DFT results

cubic Cr₄GaNiSe₈ in F4̄3m by DFT-r2SCAN -> electron density of states mass 0.93 m_e, effective density of conduction states at 300 K 2.2e+19 per cm³, distance to the next conduction band of its spin 0.24 eV, hole mass 1.5 m_e, hole density of states mass 2.4 m_e, effective density of valence states at 300 K 9.1e+19 per cm³
orthorhombic NH₄Li₂Be₂F₇ in Pnma by DFT-r2SCAN -> electron density of states mass 0.65 m_e, effective density of conduction states at 300 K 1.3e+19 per cm³, distance to the next conduction band 0.77 eV, hole mass 32 m_e, hole density of states mass 30 m_e, effective density of valence states at 300 K 4.2e+21 per cm³
LaCmS3 in Pnma by DFT-r2SCAN -> electron density of states mass 0.48 m_e, effective density of conduction states at 300 K 8.5e+18 per cm³, distance to the next conduction band of its spin 0.41 eV, hole mass 1.1 m_e, hole density of states mass 2.3 m_e, effective density of valence states at 300 K 9e+19 per cm³
monoclinic NpNa₂K₂O₄ in C2/m by DFT-r2SCAN -> electron density of states mass 0.81 m_e, effective density of conduction states at 300 K 1.8e+19 per cm³, distance to the next conduction band of its spin 1.15 eV, hole density of states mass 24 m_e, effective density of valence states at 300 K 3e+21 per cm³, distance to the next valence band of its spin 0.07 eV
Rb3TcO3 in Cmcm by DFT-r2SCAN -> electron density of states mass 23 m_e, effective density of conduction states at 300 K 2.8e+21 per cm³, distance to the next conduction band of its spin 0.11 eV, hole mass 25 m_e, hole density of states mass 16 m_e, effective density of valence states at 300 K 1.6e+21 per cm³
monoclinic IrRh₂Li₃O₆ in C2/m by DFT-r2SCAN -> electron density of states mass 3.0 m_e, effective density of conduction states at 300 K 1.3e+20 per cm³, distance to the next conduction band 0.19 eV, hole mass 9.2 m_e, hole density of states mass 16 m_e, effective density of valence states at 300 K 1.6e+21 per cm³
orthorhombic MgCaOS in Pca2₁ by DFT-r2SCAN -> electron density of states mass 1.1 m_e, effective density of conduction states at 300 K 2.7e+19 per cm³, distance to the next conduction band 0.36 eV, hole mass 1.1 m_e, hole density of states mass 2.4 m_e, effective density of valence states at 300 K 9.1e+19 per cm³
tetragonal ScAg₅F₈ in I4̄ by DFT-r2SCAN -> electron density of states mass 0.50 m_e, effective density of conduction states at 300 K 8.8e+18 per cm³, distance to the next conduction band 3.48 eV, hole mass 4.8 m_e, hole density of states mass 9.3 m_e, effective density of valence states at 300 K 7.1e+20 per cm³
Ba2PaAmO6 in R-3m by DFT-r2SCAN -> electron density of states mass 6.1 m_e, effective density of conduction states at 300 K 3.8e+20 per cm³, distance to the next conduction band of its spin 0.70 eV, hole mass 18 m_e, hole density of states mass 26 m_e, effective density of valence states at 300 K 3.4e+21 per cm³
LiBa3RuIrO9 in P63mc by DFT-r2SCAN -> electron density of states mass 3.2 m_e, effective density of conduction states at 300 K 1.4e+20 per cm³, distance to the next conduction band of its spin 0.00 eV, distance to the conduction bottom of the other spin 0.78 eV, hole mass 3.6 m_e, hole density of states mass 4.5 m_e
monoclinic Tl₃KRb₂F₆ in C2/m by DFT-r2SCAN -> electron density of states mass 1.0 m_e, effective density of conduction states at 300 K 2.5e+19 per cm³, distance to the next conduction band 0.31 eV, hole mass 5.0 m_e, hole density of states mass 11 m_e, effective density of valence states at 300 K 9.5e+20 per cm³
C16H14O2 in P21 by r2SCAN+rVV10 -> electron density of states mass 6.0 m_e, effective density of conduction states at 300 K 3.6e+20 per cm³, distance to the next conduction band 0.00 eV, hole mass 17 m_e, hole density of states mass 13 m_e, effective density of valence states at 300 K 1.1e+21 per cm³
monoclinic AuLi₂K₃F₉ in C2/m by DFT-r2SCAN -> electron density of states mass 3.7 m_e, effective density of conduction states at 300 K 1.8e+20 per cm³, distance to the next conduction band of its spin 0.36 eV, hole mass 42 m_e, hole density of states mass 16 m_e, effective density of valence states at 300 K 1.5e+21 per cm³
PdIrF6 in P-31c by DFT-r2SCAN -> electron density of states mass 12 m_e, effective density of conduction states at 300 K 9.9e+20 per cm³, distance to the next conduction band of its spin 0.00 eV, hole mass 8.7 m_e, hole density of states mass 9.6 m_e, effective density of valence states at 300 K 7.4e+20 per cm³
Sr4SnO6 in R-3c by DFT-r2SCAN -> electron density of states mass 0.37 m_e, effective density of conduction states at 300 K 5.6e+18 per cm³, distance to the next conduction band 0.93 eV, hole mass 7.0 m_e, hole density of states mass 16 m_e, effective density of valence states at 300 K 1.6e+21 per cm³
CsSrYCl6 in P312 by r2SCAN+rVV10 -> electron density of states mass 8.2 m_e, effective density of conduction states at 300 K 5.9e+20 per cm³, distance to the next conduction band 0.00 eV, hole mass 12 m_e, hole density of states mass 11 m_e, effective density of valence states at 300 K 9.1e+20 per cm³